Simulation summary

| compound | space group | functional | mean interatomic distance between sulfur and its 9 nearest neighbouring atoms [Å] |
|---|---|---|---|
| ordered Hf₃Te₀.₅S₀.₅ | I222 | r2SCAN meta-GGA | 2.833 |